First-principles data

BaCaSiO3(CN2) (Cc) was studied in r2SCAN, where its total magnetic moment per atom equals 0.00 μ_B/atom.
Within r2SCAN+rVV10, MgCd3Te8 (R-3, no. 148) is found to have a total magnetic moment per atom of 0.00 μ_B/atom.
Li2Pt3Ge (P-3m1, no. 164) was studied in r2SCAN, where its total magnetic moment per atom equals 0.00 μ_B/atom.
KHg2NbMo2Te2Se4 (Cm, no. 8) was studied in r2SCAN, where its total magnetic moment per atom equals 0.00 μ_B/atom.
ScPt3B (P4mm, no. 99) was studied in r2SCAN, where its total magnetic moment per atom equals 0.00 μ_B/atom.
Within r2SCAN+rVV10, KAcTe2 (R-3m, no. 166) is found to have a total magnetic moment per atom of 0.00 μ_B/atom.
Ba2Hg(BO3)2 (Pbca) was studied in r2SCAN0, where its total magnetic moment per atom equals 0.00 μ_B/atom.
Within r2SCAN+rVV10, HfSnS3 (P21/c, no. 14) is found to have a total magnetic moment per atom of 0.00 μ_B/atom.
Within r2SCAN+rVV10, LiBSe2 (I-42d) is found to have a total magnetic moment per atom of 0.00 μ_B/atom.
K3Cu5Se5 (C2221, no. 20) was studied in r2SCAN+rVV10, where its total magnetic moment per atom equals 0.00 μ_B/atom.
AgGa2AsS2 (Pnnm, no. 58) was studied in r2SCAN, where its total magnetic moment per atom equals 0.00 μ_B/atom.
Mg4Ni6Ge2O12(AsO4) (Cm, no. 8) was studied in r2SCAN, where its total magnetic moment per atom equals 0.10 μ_B/atom.
AgAlP2Se6 (P-31c, no. 163) was studied in HSE06, where its total magnetic moment per atom equals 0.00 μ_B/atom.
Within r2SCAN, KSrAg2Sb2 (P-3m1) is found to have a total magnetic moment per atom of 0.00 μ_B/atom.
MoSiN4 (P-6m2, no. 187) was studied in r2SCAN, where its total magnetic moment per atom equals 0.00 μ_B/atom.
Te (R-3m, no. 166) was studied in r2SCAN+rVV10, where its total magnetic moment per atom equals 0.00 μ_B/atom.
Within r2SCAN, Co4Ga2O9 (P-3c1, no. 165) is found to have a total magnetic moment per atom of 0.00 μ_B/atom.
Y8CuP5S3 (P63/mmc, no. 194) was studied in r2SCAN, where its total magnetic moment per atom equals 0.00 μ_B/atom.
Be4Te3S (I-42m, no. 121) was studied in r2SCAN+rVV10, where its total magnetic moment per atom equals 0.00 μ_B/atom.
Ti5Sn2H8 (I4/mmm, no. 139) was studied in r2SCAN, where its total magnetic moment per atom equals 0.00 μ_B/atom.
NaBa4Ge2ON5 (P-1) was studied in r2SCAN, where its total magnetic moment per atom equals 0.00 μ_B/atom.
Bi4NiTe3 (R3m, no. 160) was studied in r2SCAN+rVV10, where its total magnetic moment per atom equals 0.00 μ_B/atom.
Bi2NOF11 (P1) was studied in r2SCAN+rVV10, where its total magnetic moment per atom equals 0.00 μ_B/atom.
CuWMoO7 (C2, no. 5) was studied in r2SCAN, where its total magnetic moment per atom equals 0.00 μ_B/atom.